Simulation summary

orthorhombic ScSAt [Pmmn] by r2SCAN+rVV10 shifted to the HSE06 gap => a-axis refractive index at 589 nm 2.95, refractive index along the b axis at 589 nm 2.66, nc(589 nm) 2.67
hexagonal La8IrGa3 [P63mc] by r2SCAN => closest La–Ir contact distance 2.80 Å, closest La–Ga contact distance 3.07 Å, shortest La–La bond length 3.31 Å
monoclinic Ta2Te3 [P21/m] by r2SCAN+rVV10 => interband part of Im ε(ω) at a photon energy of 0.5 eV 20, interband part of Im ε(ω) at a photon energy of 0.75 eV 18, interband part of Im ε(ω) at a photon energy of 1 eV 13, interband part of Im ε(ω) at a photon energy of 1.25 eV 10, interband part of Im ε(ω) at a photon energy of 1.5 eV 12, interband part of Im ε(ω) at a photon energy of 2 eV 9.8
tetragonal K2Pu2I2Cl5 [I4/mmm] by r2SCAN+rVV10 => formation energy from the elements -2.11 eV per atom
triclinic Ag7CoF12 [P-1] by r2SCAN+U => mh at 13° to [001] 2.4 m_e, effective hole mass at 25 degrees from the direction perpendicular to the a–c plane 3.2 m_e, effective mass of holes at 2° to the bc-plane normal 32 m_e
tetragonal BaRh2SnSb [P4/nmm] by r2SCAN => log-log slope of magnetic moment versus volume 1.91, bulk modulus B 92.1 GPa
monoclinic Mg6Ga3Sn [P21/c] by r2SCAN => formation energy from the elements -0.07 eV per atom
orthorhombic RaCu3O4 [Cmmm] by r2SCAN => me*[100] 0.36 m_e
tetragonal LaPdGaGe2 [I-4m2] by r2SCAN => Drude plasma frequency 3.12 eV, root-mean-square Fermi velocity 5.63 ×10⁵ m/s, λ × ρ0 30.1 ×10⁻¹⁶ Ω m², minimum plasma energy ħω_p 3.01 eV, maximum plasma frequency 3.17 eV, ρλ product along the best axis 29.2 ×10⁻¹⁶ Ω m²
triclinic C15H18ClNO2 [P-1] by r2SCAN+rVV10 => N 2p electron count per atom (filled states) 3.7, barycentre of the filled part of the N 2p band referenced to the valence band edge Ev -5.81 eV, Cl 3p electron count per atom (filled states) 5.1, barycentre of the filled part of the Cl 3p band referenced to the valence band edge Ev -3.41 eV
Na3Bi2ScTe6 [C2/m] by r2SCAN+SOC => SOC-induced valence-band spin splitting 0.00 meV, valence-band linear Rashba/Dresselhaus spin-splitting coefficient 0.00 eV Å, SOC-induced conduction-band spin splitting 0.00 meV, linear spin-splitting coefficient of the conduction band 0.00 eV Å
tetragonal Ag3Ga3SiSe8 [P-4] by r2SCAN+rVV10 => volume per atom 24.7 Å³ per atom
orthorhombic Ba2GaSi3 [Fmmm] by r2SCAN => formation energy from the elements -0.49 eV per atom
RhCuZnGa [Pmmm] by r2SCAN => Ga 4s electron count per atom (filled states) 1.3, centre of gravity of the occupied Ga 4s states with respect to the Fermi energy -7.69 eV, Ga 4p electron count per atom (filled states) 2.6, centre of gravity of the occupied Ga 4p states with respect to the Fermi energy -4.45 eV
tetragonal Hf2AuIn [P4/mmm] by r2SCAN => closest Hf–Au contact distance 2.95 Å, shortest In–In bond length 3.10 Å
cubic HfNiRhIn [F-43m] by r2SCAN => calculated fundamental gap including spin–orbit effects 0.00 eV
KNa2PO3S [Cm] by r2SCAN => effective mass of holes at 8° to the bc-plane normal 1.9 m_e, mh* (∥ b) 27 m_e
orthorhombic Ti3Nb2Zn3 [Immm] by r2SCAN => net spin moment 0.00 μB/atom
orthorhombic Mn3FeP2 [Pmc21] by r2SCAN => worst-axis resistivity scaling figure of merit ρ0 × λ 41.2 ×10⁻¹⁶ Ω m²
ZrRh4Zn2In [P4/mmm] by r2SCAN => Zr 4d electron count per atom (filled states) 2.9, centre of gravity of the occupied Zr 4d states with respect to the Fermi energy -3.07 eV, Rh 4d electron count per atom (filled states) 8.5, centre of gravity of the occupied Rh 4d states with respect to the Fermi energy -2.44 eV, Zn 3d electron count per atom (filled states) 10, centre of gravity of the occupied Zn 3d states with respect to the Fermi energy -7.05 eV
orthorhombic Ca2CoO4 [Immm] by r2SCAN+U => maximum sphere-projected spin moment 1.17 Bohr magnetons
orthorhombic YRuB4 [Pbam] by r2SCAN => interband part of Im ε(ω) at a photon energy of 0.5 eV 33, interband part of Im ε(ω) at a photon energy of 0.75 eV 22, interband part of Im ε(ω) at a photon energy of 1 eV 19, interband part of Im ε(ω) at a photon energy of 1.25 eV 17, interband part of Im ε(ω) at a photon energy of 1.5 eV 13, interband part of Im ε(ω) at a photon energy of 2 eV 14
Na2CaPaF8 [I-4m2] by r2SCAN shifted to the HSE06 gap => energy at which direct absorption first reaches 1 per micrometre 5.39 eV, calculated absorption edge offset above Eg 2.19 eV, energy at which direct absorption first reaches 10 per micrometre 8.94 eV, α at 589 nm (direct transitions only) 0.00 per μm, photovoltaic efficiency limit of a 0.5 μm film from direct optical transitions 0.1 %
Sr2GaUO6 [P21/c] by HSE06 => maximum absolute site-projected moment within U spheres 0.87 Bohr magnetons
cubic Pt2AgSn [Fm-3m] by r2SCAN => reflectance at a wavelength of 450 nm 33 %, reflectance at a wavelength of 550 nm 46 %, reflectance at a wavelength of 633 nm 55 %, reflectance at a wavelength of 650 nm 57 %
triclinic C20H12ClO2PS [P-1] by r2SCAN+rVV10 shifted to the HSE06 gap => n(589 nm) at 10° from the a axis 1.80, n(589 nm) nearly ⊥ ab 1.97, principal refractive index at 589 nm (24° from b) 2.34
monoclinic C7H5Cl2O2Re [P21/m] by r2SCAN+rVV10 => C46 0.4 GPa
hexagonal Sr5In5Sn [P-6m2] by r2SCAN => C11 54.9 GPa, C12 23.6 GPa, C13 22.3 GPa, C33 62.3 GPa, C44 15.6 GPa
monoclinic ZnFe3(P2O7)2 [P21/c] by r2SCAN+U => K0 109 GPa
trigonal CsKB8O12F2 [P321] by r2SCAN => ab-plane hole mass 7.8 m_e, hole effective mass along c 36 m_e
YTiIr2 [Fm-3m] by r2SCAN => density 12.4 g/cc
rhombohedral Sr3CaIr8 [R3m] by r2SCAN => worst-axis resistivity scaling figure of merit ρ0 × λ 21.0 ×10⁻¹⁶ Ω m², spin polarisation of the current 24 %